{"compound": "reduced-density amorphous InGaZnO4 (ρ = 5.24 g cm⁻³)", "system": "Zn atom (bonded to 4 O; 3.10 Å from the defect) at interstitial H (charge -1; as H on metal; nearest metals Ga at 1.6 Å, Zn at 3.1 Å, Zn at 3.2 Å, Ga at 3.2 Å and Zn at 3.3 Å)", "method": "r2SCAN meta-GGA", "remark": "not checked against measurements; a learned potential made the glass; usually not the lowest form at this charge; without the cell's charged background, about 0.2 eV higher per unit of positive charge; with the core hole its sign may differ", "initial-state contribution to the Zn 1s binding energy shift from the average over Zn atoms in the defect-free film [eV]": -0.16, "Zn 1s binding energy shift without final-state effects, relative to the same atom in the absence of the defect [eV]": 0.00}